Computed values

BaAg₄TeSe₂ (P4/mmm)
functional: HSE06 hybrid DFT
calculated minimum vertical gap between the valence and conduction bands: 0.65 eV